tetragonal AgAu2 [I4_1/amd, tetragonal], neutral silver self-interstitial (Ag_i), silver-rich, 24 atoms/cell by AM05 (remark: doubtful: it includes the strain energy of another functional's geometry) -> defect formation enthalpy ΔH_f 3.3 eV
tetragonal Pt2RhY [P4/mmm, tetragonal], neutral platinum vacancy (V_Pt), 32-atom host supercell, chemical potentials taken from the elemental phases by HSE06 (remark: doubtful: it includes the strain energy of another functional's geometry) -> defect formation enthalpy ΔH_f 2.2 eV
cubic Ni7Cr [Fm-3m, cubic], neutral nickel vacancy (V_Ni) (next to 2 Cr and 10 Ni), nickel-rich, 32 atoms/cell by r2SCAN (remark: doubtful) -> defect formation enthalpy ΔH_f 1.8 eV
trigonal Pt3HfSe6Te2 [P3m1, trigonal], neutral platinum vacancy (V_Pt) (site 3 of 3), 36-atom host supercell, chemical potentials taken from the elemental phases by optPBE-vdW (remark: doubtful: it includes the strain energy of another functional's geometry) -> defect formation enthalpy ΔH_f 2.2 eV
Sn4Ge2S3Te3 [Pm], neutral H interstitial, 24-atom cell, from the pure elements by BLYP (remark: doubtful: it includes the strain energy of another functional's geometry) -> defect formation enthalpy ΔH_f 1.4 eV
orthorhombic MoWTi2Te8 [Pmm2, orthorhombic], neutral tellurium vacancy (V_Te) (next to 1 Mo and 2 Ti), 24-atom host supercell, chemical potentials taken from the elemental phases by rVV10 -> defect formation enthalpy ΔH_f 1.4 eV
monoclinic Sn2CuNi8Sb [Cm, monoclinic], neutral antisite antimony on the copper sublattice (Sb_Cu), 48-atom host supercell, chemical potentials taken from the elemental phases by MACE-MPA-0 (machine-learned potential) -> defect formation enthalpy ΔH_f 1.0 eV
hexagonal Ti5Ge3N [P6_3/mcm, hexagonal], neutral titanium vacancy (V_Ti) (8-fold site), 36-atom host supercell, chemical potentials taken from the elemental phases by r2SCAN -> defect formation enthalpy ΔH_f 2.3 eV
orthorhombic AuLi7N2 [Cmmm, orthorhombic], neutral nitrogen vacancy (V_N), 40-atom host supercell, chemical potentials taken from the elemental phases by PBEsol (remark: doubtful) -> defect formation enthalpy ΔH_f 1.3 eV
monoclinic Zn2Cd3SSe4 [Cm, monoclinic], neutral zinc self-interstitial (Zn_i), 30-atom host supercell, chemical potentials taken from the elemental phases by rMS-RPBEl (remark: doubtful: it includes the strain energy of another functional's geometry) -> defect formation enthalpy ΔH_f 2.3 eV
monoclinic In5P2As3 [Cm, monoclinic], neutral indium vacancy (V_In) (site 5 of 5), 30-atom host supercell, chemical potentials taken from the elemental phases by r2SCAN (remark: doubtful) -> defect formation enthalpy ΔH_f 4.0 eV
tetragonal Ru5CrSi4 [P4/mmm, tetragonal], neutral ruthenium vacancy (V_Ru) (site 3 of 3), 40-atom host supercell, chemical potentials taken from the elemental phases by PET-OMat-S (machine-learned potential) (remark: not the ground state) -> defect formation enthalpy ΔH_f 2.4 eV
TiNb2WAl12 [Cmm2], neutral W-on-Nb antisite (site 2 of 2), 48-atom cell, from the pure elements by optB86b-vdW (remark: doubtful: it includes the strain energy of another functional's geometry) -> defect formation enthalpy ΔH_f 1.1 eV
monoclinic In3ScS6 [P2_1/m, monoclinic], neutral sulfur vacancy (V_S) (site 1 of 6), 40-atom host supercell, chemical potentials taken from the elemental phases by HSE06 (remark: doubtful: it includes the strain energy of another functional's geometry) -> defect formation enthalpy ΔH_f 1.8 eV
trigonal Fe2CaBa3O9 [P-3m1, trigonal], neutral antisite calcium on the barium sublattice (Ca_Ba) (site 1 of 2), 30-atom host supercell, chemical potentials taken from the elemental phases by r2SCAN+rVV10 -> defect formation enthalpy ΔH_f 0.6 eV
hexagonal Sc4P3Te [P6_3/mmc, hexagonal], neutral scandium vacancy (V_Sc) (3-fold site), 48-atom host supercell, chemical potentials taken from the elemental phases by PBEsol (remark: doubtful) -> defect formation enthalpy ΔH_f 4.1 eV
rhombohedral TlBa2KI6 [R3, rhombohedral], neutral barium vacancy (V_Ba) (site 2 of 2), 30-atom host supercell, chemical potentials taken from the elemental phases by r2SCAN -> defect formation enthalpy ΔH_f 7.0 eV
rhombohedral Al4RhYGe2 [R-3m, rhombohedral], neutral germanium vacancy (V_Ge), 32-atom host supercell, chemical potentials taken from the elemental phases by r2SCAN+SOC -> defect formation enthalpy ΔH_f 2.3 eV
tetragonal GaPt2SrGe [P4/nmm, tetragonal], neutral strontium vacancy (V_Sr), 30-atom host supercell, chemical potentials taken from the elemental phases by PBEsol -> defect formation enthalpy ΔH_f 3.6 eV
C15 Rh2Lu, neutral nitrogen interstitial (N_i), lutetium-rich, 24 atoms/cell by r2SCAN+SOC -> defect formation enthalpy ΔH_f 0.9 eV
orthorhombic Pb2SeTe [Pmm2, orthorhombic], neutral tellurium vacancy (V_Te), 32-atom host supercell, chemical potentials taken from the elemental phases by HSE06 (remark: doubtful: it includes the strain energy of another functional's geometry) -> defect formation enthalpy ΔH_f 2.2 eV
tetragonal GaInAg2Te4 [I-42m, tetragonal], neutral antisite silver on the gallium sublattice (Ag_Ga), 32-atom host supercell, chemical potentials taken from the elemental phases by PET-OMat-S (machine-learned potential) -> defect formation enthalpy ΔH_f 1.1 eV
trigonal AlGa2P3 [P3m1, trigonal], neutral aluminum vacancy (V_Al) (site 1 of 2), 36-atom host supercell, chemical potentials taken from the elemental phases by PET-OMat-S (machine-learned potential) -> defect formation enthalpy ΔH_f 4.8 eV
rhombohedral ZnNiIrSr [R3m, rhombohedral], neutral nickel self-interstitial (Ni_i), 32-atom host supercell, chemical potentials taken from the elemental phases by PBEsol -> defect formation enthalpy ΔH_f 1.2 eV
Yb5Au3 [I4/mcm], neutral Au interstitial, 32-atom cell, Yb-rich by PBEsol -> defect formation enthalpy ΔH_f 1.7 eV
orthorhombic GaIn6N7 [Imm2, orthorhombic], neutral gallium self-interstitial (Ga_i), 28-atom host supercell, chemical potentials taken from the elemental phases by SevenNet-0 (machine-learned potential) -> defect formation enthalpy ΔH_f 2.7 eV
tetragonal AlGa2InSb4 [P-4m2, tetragonal], neutral gallium vacancy (V_Ga), 32-atom host supercell, chemical potentials taken from the elemental phases by HSE06 (remark: doubtful: it includes the strain energy of another functional's geometry) -> defect formation enthalpy ΔH_f 3.0 eV
monoclinic Ga3Cu3Se2Te4 [Cc, monoclinic], neutral gallium vacancy (V_Ga) (next to 3 Se and 1 Te), 24-atom host supercell, chemical potentials taken from the elemental phases by r2SCAN -> defect formation enthalpy ΔH_f 2.2 eV
Hf5NbRu6 [Immm], neutral Hf vacancy (site 2 of 3), 24-atom cell, from the pure elements by r2SCAN+SOC (remark: doubtful: it includes the strain energy of another functional's geometry) -> defect formation enthalpy ΔH_f 3.5 eV
orthorhombic Au14MnGe [Amm2, orthorhombic], neutral gold vacancy (V_Au) (site 7 of 7), 32-atom host supercell, chemical potentials taken from the elemental phases by MACE-MPA-0 (machine-learned potential) -> defect formation enthalpy ΔH_f 0.4 eV
tetragonal AgAu2Mg2 [P4/mbm, tetragonal], neutral gold vacancy (V_Au), 30-atom host supercell, chemical potentials taken from the elemental phases by LDA (remark: doubtful: it includes the strain energy of another functional's geometry) -> defect formation enthalpy ΔH_f 1.2 eV
hexagonal CuF3 [P6_322, hexagonal], neutral oxygen interstitial (O_i), copper-rich, 24 atoms/cell by MACE-MPA-0 (machine-learned potential) -> defect formation enthalpy ΔH_f 1.8 eV